Si3N4 (trisilicon tetranitride), recoil event initiated on the nitrogen sublattice, β-Si3N4 structure, on a threefold axis, bonded to 3 Si, 182-atom cell at 0 K, kicked about 3° off [10-10], 6° from pointing at a bonded neighbour, on a line that passes 0.2 Å from the Si atom 1.7 Å ahead / r2SCAN molecular dynamics / largest single-atom E_kin excluding the struck atom, following a recoil of 11.9 eV: 6.0 eV / largest single-atom E_kin excluding the struck atom, following a recoil of 14.3 eV: 7.7 eV / largest single-atom E_kin excluding the struck atom, following a recoil of 17.2 eV: 9.5 eV / largest single-atom E_kin excluding the struck atom, following a recoil of 20.6 eV: 11.8 eV / largest single-atom E_kin excluding the struck atom, following a recoil of 24.8 eV: 14.7 eV / largest single-atom E_kin excluding the struck atom, following a recoil of 29.7 eV: 18.1 eV
AlAs (aluminium arsenide) [F-43m], recoil event initiated on the aluminum sublattice, bonded to 4 As, 144-atom cell at 0 K, kicked along [-1 0.15 0.55], 46° from pointing at a bonded neighbour, on a line that passes 1.1 Å from the As atom 4.6 Å ahead / r2SCAN molecular dynamics / largest single-atom E_kin excluding the struck atom, following a recoil of 20.6 eV: 4.6 eV / largest single-atom E_kin excluding the struck atom, following a recoil of 24.8 eV: 7.1 eV / largest single-atom E_kin excluding the struck atom, following a recoil of 27.1 eV: 8.5 eV / largest single-atom E_kin excluding the struck atom, following a recoil of 29.7 eV: 10.2 eV
Si2N2O (disilicon dinitride oxide), recoil event initiated on the silicon sublattice, sinoite structure, axes c < b < a, bonded to 3 N and 1 O, 200-atom cell at 0 K, kicked along [-1 -0.34 0.94], 36° from pointing at a bonded neighbour, on a line that passes 0.9 Å from the N atom 3.8 Å ahead / r2SCAN molecular dynamics / largest single-atom E_kin excluding the struck atom, following a recoil of 35.7 eV: 7.2 eV
SiC [P63mc], recoiling C atom, 4H polytype, on one of the polytype's inequivalent sites, bonded to 4 Si, 192-atom cell at 0 K, kicked about 3° off [10-10], 59° from pointing at a bonded neighbour, on a line that passes 0.7 Å from the Si atom 3.5 Å ahead / r2SCAN molecular dynamics / largest single-atom E_kin excluding the struck atom, following a recoil of 11.9 eV: 2.6 eV / largest single-atom E_kin excluding the struck atom, following a recoil of 14.3 eV: 2.6 eV / largest single-atom E_kin excluding the struck atom, following a recoil of 17.2 eV: 2.6 eV / largest single-atom E_kin excluding the struck atom, following a recoil of 20.6 eV: 2.1 eV / largest single-atom E_kin excluding the struck atom, following a recoil of 24.8 eV: 4.1 eV / largest single-atom E_kin excluding the struck atom, following a recoil of 29.7 eV: 6.4 eV
HfO2 (hafnium(IV) oxide), recoil event initiated on the oxygen sublattice, monoclinic baddeleyite structure, axes a < b < c, β = 99°, bonded to 3 Hf, 192-atom cell at 0 K, kicked along [0.56 1 0.7], 55° from pointing at a bonded neighbour, on a line that passes 0.8 Å from the O atom 2.7 Å ahead / r2SCAN molecular dynamics / largest single-atom E_kin excluding the struck atom, following a recoil of 11.9 eV: 2.6 eV / largest single-atom E_kin excluding the struck atom, following a recoil of 14.3 eV: 3.5 eV / largest single-atom E_kin excluding the struck atom, following a recoil of 17.2 eV: 4.0 eV / largest single-atom E_kin excluding the struck atom, following a recoil of 20.6 eV: 3.7 eV / largest single-atom E_kin excluding the struck atom, following a recoil of 24.8 eV: 3.5 eV / largest single-atom E_kin excluding the struck atom, following a recoil of 29.7 eV: 4.3 eV
WS2, recoiling S atom, 2H polytype, bonded to 3 W, 168-atom cell at 0 K, at r2SCAN+rVV10's lattice, kicked about 3° off [11-20], 47° from pointing at a bonded neighbour, on a line that passes 0.2 Å from the S atom 3.2 Å ahead / r2SCAN molecular dynamics / largest single-atom E_kin excluding the struck atom, following a recoil of 6.91 eV: 1.0 eV / largest single-atom E_kin excluding the struck atom, following a recoil of 9.95 eV: 1.5 eV / largest single-atom E_kin excluding the struck atom, following a recoil of 11.9 eV: 1.6 eV / largest single-atom E_kin excluding the struck atom, following a recoil of 14.3 eV: 2.1 eV / largest single-atom E_kin excluding the struck atom, following a recoil of 17.2 eV: 3.1 eV / largest single-atom E_kin excluding the struck atom, following a recoil of 20.6 eV: 5.2 eV
GaSb (gallium(III) antimonide) [F-43m], recoil event initiated on the gallium sublattice, bonded to 4 Sb, 144-atom cell at 0 K, kicked along [-1 -0.72 0.65], 11° from pointing at a bonded neighbour, on a line that passes 0.5 Å from the Sb atom 2.6 Å ahead / r2SCAN molecular dynamics / largest single-atom E_kin excluding the struck atom, following a recoil of 6.91 eV: 4.1 eV / largest single-atom E_kin excluding the struck atom, following a recoil of 8.29 eV: 5.1 eV / largest single-atom E_kin excluding the struck atom, following a recoil of 9.95 eV: 6.2 eV / largest single-atom E_kin excluding the struck atom, following a recoil of 11.9 eV: 7.6 eV / largest single-atom E_kin excluding the struck atom, following a recoil of 17.2 eV: 11.3 eV